Simulation summary

[HSE06] nickel chromium oxide NiCrO4 in Cmcm, #63, (011) surface plane, top layer 4 O, then Cr, from the bulk band edges: ionization energy = 8.71 eV
[r2SCAN+rVV10] tiemannite (HgSe), Fe at infinite dilution (remark: it replaces Hg; with a chemical potential of -0.46 eV for the replaced atom): heat of solution from its element = -0.38 eV